crystal	symmetry	functional	elastic shear modulus [GPa]	Young's modulus [GPa]
Mo3Tc2Si3	Fmmm	r²SCAN	111	292
ZnAu2SnS4	C2/m	r²SCAN	18	50